Simulation summary

r2SCAN+rVV10 predicts that adsorbed RuO4 on a bare monoclinic ZrO2 (-111) surface (molecular adsorption, coverage 0.75 nm⁻²) has a shortest O_ads–Zr_surf bond distance of 2.36 Å, a shortest Ru_ads–O_surf bond distance of 2.22 Å and a largest change in Ru-O bond length on adsorption of 0.048 Å.